Simulation summary

formula  symmetry  method  result
C15H9Br2NO3  No. 2  r²SCAN+rVV10  electron DOS mass mde 6.6 m₀; CB effective density of states at room temperature 4.3e+20 cm^-3; energy distance from the lowest conduction band to the next 0.10 eV; mh* 8.1 m₀; mh* (DOS) 8.6 m₀; valence-band effective DOS at room temperature 6.4e+20 cm^-3
O8 Ra2 V3 Y1  No. 65  r²SCAN+U  electron DOS mass mde 0.99 m₀; CB effective density of states at room temperature 2.5e+19 cm^-3; energy offset of the next same-spin conduction band 0.61 eV; mh* 3.1 m₀; mh* (DOS) 3.4 m₀; valence-band effective DOS at room temperature 1.6e+20 cm^-3
Be1 S2 Zn1  No. 31  r2SCAN  electron DOS mass mde 0.45 m₀; CB effective density of states at room temperature 7.7e+18 cm^-3; energy distance from the lowest conduction band to the next 0.61 eV; mh* 0.70 m₀; mh* (DOS) 2.0 m₀; valence-band effective DOS at room temperature 7.2e+19 cm^-3
O4 Rb2 W1  No. 12  r2SCAN  electron DOS mass mde 0.55 m₀; CB effective density of states at room temperature 1e+19 cm^-3; energy distance from the lowest conduction band to the next 0.37 eV; mh* 6.6 m₀; mh* (DOS) 5.2 m₀; valence-band effective DOS at room temperature 3e+20 cm^-3
Li4ZnSe3  Cc  r2SCAN  electron DOS mass mde 0.34 m₀; CB effective density of states at room temperature 5e+18 cm^-3; energy distance from the lowest conduction band to the next 0.82 eV; mh* 1.2 m₀; mh* (DOS) 2.7 m₀; valence-band effective DOS at room temperature 1.1e+20 cm^-3
Ag2 Ca1 F8  No. 15  r2SCAN  electron DOS mass mde 15 m₀; CB effective density of states at room temperature 1.4e+21 cm^-3; energy distance from the lowest conduction band to the next 0.00 eV; mh* 30 m₀; mh* (DOS) 23 m₀; valence-band effective DOS at room temperature 2.7e+21 cm^-3
Ba2(O2)F6  P-1  r2SCAN  electron DOS mass mde 15 m₀; CB effective density of states at room temperature 1.5e+21 cm^-3; energy offset of the next same-spin conduction band 0.15 eV; mh* 7.1 m₀; mh* (DOS) 13 m₀; valence-band effective DOS at room temperature 1.2e+21 cm^-3
Al1 Cr1 Gd3 S7  No. 1  r2SCAN  electron DOS mass mde 6.2 m₀; CB effective density of states at room temperature 3.9e+20 cm^-3; energy offset of the next same-spin conduction band 0.17 eV; separation between Ec↑ and Ec↓ 0.01 eV; mh* 3.4 m₀; mh* (DOS) 2.7 m₀
Cd1 Ge1 S4 Tl2  No. 121  r²SCAN+rVV10  electron DOS mass mde 0.51 m₀; CB effective density of states at room temperature 9.1e+18 cm^-3; energy distance from the lowest conduction band to the next 1.41 eV; mh* 0.72 m₀; mh* (DOS) 1.1 m₀; valence-band effective DOS at room temperature 2.7e+19 cm^-3
F8 Na2 Ni3  No. 12  r²SCAN+U  electron DOS mass mde 13 m₀; CB effective density of states at room temperature 1.2e+21 cm^-3; energy offset of the next same-spin conduction band 0.00 eV; separation between Ec↑ and Ec↓ 0.31 eV; mh* 14 m₀; mh* (DOS) 8.2 m₀
paranatrolite (Na2Al2Si3O10·3H2O)  -  r2SCAN  electron DOS mass mde 0.51 m₀; CB effective density of states at room temperature 9.1e+18 cm^-3; energy distance from the lowest conduction band to the next 1.65 eV; mh* 5.6 m₀; mh* (DOS) 8.5 m₀; valence-band effective DOS at room temperature 6.2e+20 cm^-3
Cu2 S1 Te2 Zr1  No. 12  r2SCAN  electron DOS mass mde 1.3 m₀; CB effective density of states at room temperature 3.7e+19 cm^-3; energy distance from the lowest conduction band to the next 0.45 eV; mh* 0.35 m₀; mh* (DOS) 0.60 m₀; valence-band effective DOS at room temperature 1.2e+19 cm^-3
Bi1 O6 Sb1 W1  No. 5  r2SCAN  electron DOS mass mde 4.0 m₀; CB effective density of states at room temperature 2e+20 cm^-3; energy distance from the lowest conduction band to the next 0.72 eV; mh* 2.6 m₀; mh* (DOS) 4.0 m₀; valence-band effective DOS at room temperature 2e+20 cm^-3
Cl6 Rb2 Rh1 Tl1  No. 225  r²SCAN+rVV10  electron DOS mass mde 5.3 m₀; CB effective density of states at room temperature 3.1e+20 cm^-3; energy distance from the lowest conduction band to the next 0.00 eV; mh* 3.3 m₀; mh* (DOS) 9.9 m₀; valence-band effective DOS at room temperature 7.8e+20 cm^-3
Ge1 Pu1 Rb1 S3  No. 11  r²SCAN+rVV10  electron DOS mass mde 1.6 m₀; CB effective density of states at room temperature 5.2e+19 cm^-3; energy offset of the next same-spin conduction band 0.20 eV; separation between Ec↑ and Ec↓ 0.04 eV; mh* 14 m₀; mh* (DOS) 9.2 m₀
Ca1 Mn1 O6 Sr3  No. 167  r²SCAN+U  electron DOS mass mde 14 m₀; CB effective density of states at room temperature 1.3e+21 cm^-3; energy offset of the next same-spin conduction band 0.00 eV; mh* 14 m₀; mh* (DOS) 9.8 m₀; valence-band effective DOS at room temperature 7.7e+20 cm^-3
F6 K3 Ti1  No. 2  r²SCAN+U  electron DOS mass mde 23 m₀; CB effective density of states at room temperature 2.8e+21 cm^-3; energy offset of the next same-spin conduction band 0.00 eV; separation between Ec↑ and Ec↓ 0.64 eV; mh* (DOS) 22 m₀; valence-band effective DOS at room temperature 2.7e+21 cm^-3
Br2 Ce1 La1 O2  No. 99  r²SCAN+rVV10  electron DOS mass mde 3.4 m₀; CB effective density of states at room temperature 1.6e+20 cm^-3; energy offset of the next same-spin conduction band 0.04 eV; mh* (DOS) 20 m₀; valence-band effective DOS at room temperature 2.3e+21 cm^-3; splitting between the top valence band and the next same-spin band 2.93 eV
RbNi(CN)2Br  I4/mmm  r2SCAN  electron DOS mass mde 6.7 m₀; CB effective density of states at room temperature 4.3e+20 cm^-3; energy offset of the next same-spin conduction band 0.56 eV; mh* 1.5 m₀; mh* (DOS) 3.2 m₀; valence-band effective DOS at room temperature 1.5e+20 cm^-3
K4 Nb2 O1 S10  No. 29  r²SCAN+rVV10  electron DOS mass mde 3.7 m₀; CB effective density of states at room temperature 1.8e+20 cm^-3; energy distance from the lowest conduction band to the next 0.00 eV; mh* 5.9 m₀; mh* (DOS) 6.9 m₀; valence-band effective DOS at room temperature 4.5e+20 cm^-3
NpHO  R-3m  r2SCAN  electron DOS mass mde 4.7 m₀; CB effective density of states at room temperature 2.5e+20 cm^-3; energy offset of the next same-spin conduction band 0.00 eV; mh* 5.3 m₀; mh* (DOS) 12 m₀; valence-band effective DOS at room temperature 1e+21 cm^-3
C8H3BrS3  No. 14  r²SCAN+rVV10  electron DOS mass mde 5.2 m₀; CB effective density of states at room temperature 3e+20 cm^-3; energy distance from the lowest conduction band to the next 0.00 eV; mh* 6.4 m₀; mh* (DOS) 6.8 m₀; valence-band effective DOS at room temperature 4.4e+20 cm^-3
Br2 Ce1 Se2  No. 2  r²SCAN+rVV10  electron DOS mass mde 32 m₀; CB effective density of states at room temperature 4.5e+21 cm^-3; energy distance from the lowest conduction band to the next 0.07 eV; mh* 7.5 m₀; hole effective mass parallel to the layers 11 m₀; mh* (DOS) 7.5 m₀
SrZn2F6  P-31m  r2SCAN  electron DOS mass mde 0.54 m₀; CB effective density of states at room temperature 9.8e+18 cm^-3; energy distance from the lowest conduction band to the next 3.83 eV; mh* 7.7 m₀; mh* (DOS) 12 m₀; valence-band effective DOS at room temperature 1e+21 cm^-3
Ge1 O6 Te1 Zn1  No. 163  r2SCAN  electron DOS mass mde 0.29 m₀; CB effective density of states at room temperature 3.9e+18 cm^-3; energy distance from the lowest conduction band to the next 1.63 eV; mh* 4.1 m₀; mh* (DOS) 13 m₀; valence-band effective DOS at room temperature 1.2e+21 cm^-3
CsYCdBr6  P312  r²SCAN+rVV10  electron DOS mass mde 0.76 m₀; CB effective density of states at room temperature 1.7e+19 cm^-3; energy distance from the lowest conduction band to the next 1.03 eV; mh* 7.0 m₀; mh* (DOS) 11 m₀; valence-band effective DOS at room temperature 9.2e+20 cm^-3
K2Mg2SeS2  C2/m  r²SCAN+rVV10  electron DOS mass mde 0.33 m₀; CB effective density of states at room temperature 4.7e+18 cm^-3; energy distance from the lowest conduction band to the next 1.68 eV; mh* 1.2 m₀; mh* (DOS) 3.8 m₀; valence-band effective DOS at room temperature 1.8e+20 cm^-3
Tl2Ce2PaS6  C2/m  r²SCAN+rVV10  electron DOS mass mde 4.8 m₀; CB effective density of states at room temperature 2.6e+20 cm^-3; energy offset of the next same-spin conduction band 0.00 eV; separation between Ec↑ and Ec↓ 0.27 eV; mh* 12 m₀; mh* (DOS) 6.3 m₀
Sr2YFe2GaO7  Cc  r²SCAN+U  electron DOS mass mde 0.54 m₀; CB effective density of states at room temperature 9.8e+18 cm^-3; energy offset of the next same-spin conduction band 0.05 eV; mh* 6.4 m₀; mh* (DOS) 6.9 m₀; valence-band effective DOS at room temperature 4.5e+20 cm^-3
Br6 Cs1 Li1 U1  No. 163  r²SCAN+U  electron DOS mass mde 13 m₀; CB effective density of states at room temperature 1.2e+21 cm^-3; energy offset of the next same-spin conduction band 0.00 eV; separation between Ec↑ and Ec↓ 1.01 eV; mh* 18 m₀; mh* (DOS) 11 m₀
Ge3 P2 Pt1  No. 1  r2SCAN  electron DOS mass mde 0.32 m₀; CB effective density of states at room temperature 4.6e+18 cm^-3; energy distance from the lowest conduction band to the next 0.96 eV; mh* 0.30 m₀; mh* (DOS) 0.61 m₀; valence-band effective DOS at room temperature 1.2e+19 cm^-3
RbK2Tl3Br6  C2/m  r²SCAN+rVV10  electron DOS mass mde 0.45 m₀; CB effective density of states at room temperature 7.6e+18 cm^-3; energy distance from the lowest conduction band to the next 0.40 eV; mh* 2.9 m₀; mh* (DOS) 2.8 m₀; valence-band effective DOS at room temperature 1.2e+20 cm^-3